{"formula": "amorphous InGaZnO4", "case": "O atom (bonded to 1 In and 2 Zn; 1.66 Å from the defect) at an O vacancy (charge +2; the missing O was bonded to 1 In, 1 Ga and 1 Zn; nearest metals In at 1.7 Å, Zn at 2.1 Å, Zn at 3.0 Å, Ga at 3.1 Å and Ga at 3.4 Å)", "xc": "r2SCAN meta-GGA", "remark": "not checked against measurements; a learned potential made the glass; includes a lasting rearrangement of the glass; without the cell's charged background, about 0.2 eV higher per unit of positive charge; with the core hole its sign may differ", "initial-state O 1s core-level binding energy shift relative to the O average in the defect-free film [eV]": -0.12, "initial-state O 1s core-level binding energy shift relative to the same atom in the defect-free structure [eV]": 0.19}